| Formula | Space group | Functional | Result |
|---|---|---|---|
| LuIn2Si | P4/mmm | GGA-PBE | E_f -0.2 eV/atom |
| Ag3Cu3Sn2 | Pm | GGA-PBEsol | cell volume per atom 16 Å³ per atom |